Ti2Co in I4/mcm
functional: HSE06
ΔEf: -0.1 eV/atom